{"formula": "AlB2-type TiB2", "sg": "P6/mmm", "case": "at 5 GPa", "xc": "GGA-PBE", "density of electronic states g(E) within roughly 0.2 eV on either side of the Fermi level [states/eV per atom]": 0.129}
{"formula": "tetragonal Ta3HfC4", "sg": "P4/mmm", "xc": "GGA-PBEsol", "remark": "without LO-TO splitting", "highest phonon wavenumber at q = 0 (without LO–TO splitting) [cm⁻¹]": 643}
{"formula": "Ti2HfCN2", "sg": "I4/mmm", "xc": "GGA-PBEsol", "formation energy per atom [eV/atom]": -1.58}
{"formula": "trigonal YAl2N3", "sg": "P-3m1", "xc": "GGA-PBEsol", "remark": "doubtful", "average κL at 300 K [W/(m K)]": 8.587, "in-plane (⊥ c) lattice thermal conductivity at 300 K [W/(m K)]": 9.090, "c-axis component of the lattice thermal conductivity tensor at 300 K [W/(m K)]": 7.581, "average κL at 300 K (isotopically pure) [W/(m K)]": 8.588}